When Hf4AgZnAl4Ga2 in P-1 is calculated with PW91 (remark: doubtful: it includes the strain energy of another functional's geometry), the E_mix (ref. Hf₄AgZnAl₆ and Hf₄AgZnGa₆, both C2/m) is -11.05 meV/atom.